Calculated properties

In7GeIrO8 [F-43m] was studied in DFT (r2SCAN), where its formation energy equals -1.53 eV/atom.